At the DFT (r2SCAN) level, a neutral Co vacancy in ScCoGa3 (Pm-3m) (30-atom cell, from the pure elements) shows a formation enthalpy of 1.4 eV. According to MACE-MPA-0 (machine-learned potential), the (110) surface of ScPtAgZn (F-43m) (11.3 Å film) has a surface energy per unit area of 0.9 J/m2. At the DFT (PBEsol) level, phosphorus on the carbon site in beta-CdC₂O₄ (substituted fraction x = 1/8) shows a net spin magnetisation per cell of 1 μ_B and a largest atomic spin magnetic moment of 0.151 μ_B. According to DFT (PBEsol), the (11-20) surface of YInSn (P3m1) (9.1 Å film) has a surface energy per unit area of 0.6 J/m2.